Cu₂ZnSiTe₃S (Cm), Al on the Zn site (Al_Zn) by HSE06 => (0/+) charge transition level above the VBM 1.08 eV, (0/+) charge transition level below the CBM 0.02 eV